DFT results

At the DD-r²SCAN level, a Ca-for-Hf substitution in monoclinic hafnia (total magnetic moment 0 μB for q = 0 and 1 μB for q = -1, metastable configuration at q = -1) (remark: one charge is never the lowest (negative U); such values missed their lab check) shows a vertical emission energy if radiative (electron capture at charge 0) of 0.34 eV.